ordered Sr₀.₅Ca₀.₅TiO₃ in Pmn2₁, no. 31, spin-restricted by r²SCAN => computed band gap 2.66 eV
defect chalcopyrite mercury thiogallate by TASK => computed band gap 2.70 eV; vs experiment: band gap 2.84 eV (defect chalcopyrite, 298 K)
cesium lithium vanadium oxide (Cs₂LiVO₄) in Pmn2₁, no. 31 by r²SCAN => energy of formation -2.42 eV/atom
Ta₄Sc₂O₂Se₁₁ in P-3m1, no. 164 by r2SCAN+rVV10 (remark: the magnetic order is undecided) => largest atomic moment 0.40 μB, magnetisation 0.05 T, size of the spin polarisation at Fermi level 30 %
Sr-Cu-Ga compound SrCu₂Ga in R-3m, no. 166 by phonons alone in r2SCAN, at 300 K => mean free path of electrons at 300 K in r2SCAN 8.8 nm
Ra-Sr compound RaSr in Pm-3m, no. 221 by r²SCAN => volume 64.6 Å³/atom
Li2HgSiO4 in Pnma by r²SCAN => energy of formation -2.14 eV/atom
Rb3TbF6 in R3 by r²SCAN (remark: without LO-TO splitting) => top optical phonon 467 cm-1
LaTe₂O₅Cl in P-1, no. 2 by r2SCAN+rVV10 => static permittivity 28.1
kotulskite (PdTe) in P63/mmc, wavelength: 633, thickness: 10 by r2SCAN+rVV10 => least plasma energy over polarisations 5.19 eV, ratio of the second-greatest to the greatest of the three principal plasma energies 0.76
LaO₂H in P2₁3, no. 198 by a learned potential, quasi-harmonic to first order, on a structure that the potential relaxed and DFT didn't => thermal expansion along c at 300 K by a learned potential 5.1 10⁻⁶/K
NaCuO2 in Pnma by HSE06 => computed band gap 2.90 eV
Ce-Rh compound CeRh in Cmcm, no. 63 by r²SCAN => phonon-limited resistivity at 300 K along the best direction 22.73 μΩ cm
CCl4 in P-43m by HSE06 => computed least direct gap 5.32 eV
sodium lithium arsenide (NaLi₂As) in I-4m2, no. 119 by r²SCAN (remark: without LO-TO splitting) => top optical phonon 402 cm-1
barium samarium iron oxide (BaSmFe₂O₅) in P4/mmm, no. 123 by r²SCAN => energy of formation -2.55 eV/atom